DFT results

formula	method	remark	result
one Nb atom on a free-standing 1H-TaS2 monolayer with a top-bottom S vacancy pair at the closest possible separation	rev-vdW-DF2	the same calculation in r2SCAN+rVV10 missed its lab check; a lower state that displaces an atom of the sheet isn't counted	E_bind at the most favourable binding site, free-atom reference, positive when bound 6.86 eV; relative energy of the deepest site (zero: Nb atom in its bulk) 0.49 eV; energy at the global minimum site vs. adatom on the pristine sheet 0.02 eV
one Mo atom on a free-standing 1H-NbS2 monolayer with a top-bottom S vacancy pair at the closest possible separation	RPBE on rev-vdW-DF2 geometries	the same calculation in r2SCAN+rVV10 missed its lab check	E_bind at the most favourable binding site, free-atom reference, positive when bound 4.67 eV; energy of the transition state for crossing the sheet, with the free atom as zero -2.56 eV; energy at the global minimum site vs. adatom on the pristine sheet -0.32 eV; transition-state energy for passing through the sheet, relative to an adatom on the pristine sheet 1.78 eV